DFT results

Calculations on the (100) surface of TiP2O7 (Pc) with r2SCAN+rVV10 (remark: may be polar) yield a surface energy of 0.59 J m-2. Calculations on the Ti5CS4 (01-18) surface (R-3m) with r2SCAN meta-GGA yield a surface energy of 1.67 J m-2. Calculations on the TaWAs2 (11-20) surface (P-6m2) with r2SCAN+rVV10 yield a surface energy of 1.72 J m-2. With r2SCAN meta-GGA, we obtain for the Zn3SiAs2Se2 (001) surface (P-4m2) a surface energy of 0.62 J m-2. With r2SCAN meta-GGA, we obtain for the Pb4La4Ti7O24 (10-10) surface (P-3) a surface energy of 1.08 J m-2. Calculations on the AgInSiSe4 (100) surface (I-4) with r2SCAN+rVV10 yield a surface energy of 0.68 J m-2. Calculations on the (10-11) surface of LiMnAlF6 (P321) with r2SCAN+U (remark: may be polar) yield a surface energy of 0.75 J m-2. With r2SCAN+rVV10, we obtain for the (0001) surface of BaAg (P63/mmc) a surface energy of 0.29 J m-2. With r2SCAN meta-GGA, we obtain for the LaWB4 (010) surface (Pbam) a surface energy of 2.06 J m-2. With r2SCAN+rVV10, we obtain for the Sr2TiTaO6 (110) surface (Fm-3m) a surface energy of 1.70 J m-2. With r2SCAN meta-GGA, we obtain for the Sc4Zr3O12 (1-20) surface (P-1) a surface energy of 1.11 J m-2. Calculations on the (01-1) surface of Cs6Ta5ReOCl2F32 (P1) with r2SCAN+rVV10 yield a surface energy of 0.21 J m-2. With r2SCAN meta-GGA, we obtain for the (21-30) surface of Ta3NbN4 (P-6m2) a surface energy of 3.20 J m-2. With r2SCAN meta-GGA, we obtain for the KF (11-28) surface (P63/mmc) a surface energy of 0.36 J m-2. With r2SCAN meta-GGA, we obtain for the Zn3V2O8 (0001) surface (R-3m) a surface energy of 0.68 J m-2. Calculations on the Cu2Pt4SiB2S10 (101) surface (P2221) with r2SCAN meta-GGA (remark: may be polar) yield a surface energy of 0.85 J m-2. Calculations on the LiY2Mg2AlB12 (012) surface (Pmm2) with r2SCAN meta-GGA yield a surface energy of 1.96 J m-2. Calculations on the (100) surface of Na4AgAu (P4/mcc) with r2SCAN meta-GGA yield a surface energy of 0.40 J m-2. With r2SCAN meta-GGA, we obtain for the Zn3Ga9O16 (101) surface (P-4m2) a surface energy of 0.87 J m-2. With r2SCAN meta-GGA, we obtain for the (10-10) surface of TeO2 (P3221) a surface energy of 0.51 J m-2. With r2SCAN meta-GGA, we obtain for the (210) surface of Ir2B (P42/mnm) (remark: perhaps lowered by a distortion) a surface energy of 1.28 J m-2. Calculations on the Ta2TeO8 (100) surface (P21/c) with r2SCAN meta-GGA yield a surface energy of 0.95 J m-2. Calculations on the (133) surface of Ca5MnCl12 (C2/m) with r2SCAN+U+rVV10 yield a surface energy of 0.32 J m-2. With r2SCAN+rVV10, we obtain for the SrAl2Ge2As2 (01-18) surface (R-3m) a surface energy of 1.04 J m-2. With r2SCAN+rVV10, we obtain for the BeGaAsTe (010) surface (Pmn21) a surface energy of 0.49 J m-2. Calculations on the Li2AuAlAs2 (100) surface (Pna21) with r2SCAN meta-GGA yield a surface energy of 0.56 J m-2. With r2SCAN+rVV10, we obtain for the (11-20) surface of wurtzite BAs (P63mc) a surface energy of 1.54 J m-2. Calculations on the Al6C5 (0001) surface (R-3c) with r2SCAN meta-GGA (remark: perhaps lowered by a distortion) yield a surface energy of 0.48 J m-2. Calculations on the sulvanite-type Cu3TaTe4 (311) surface with r2SCAN+rVV10 (remark: may be polar) yield a surface energy of 0.72 J m-2. Calculations on the Zn4Si8O17(BO3)2 (100) surface (P1) with r2SCAN meta-GGA yield a surface energy of 0.96 J m-2. With r2SCAN meta-GGA, we obtain for the MgCd2ZnAs4 (111) surface (P21) a surface energy of 0.55 J m-2. With r2SCAN meta-GGA, we obtain for the HfTa2Sb (101) surface (P42/mmc) a surface energy of 1.62 J m-2.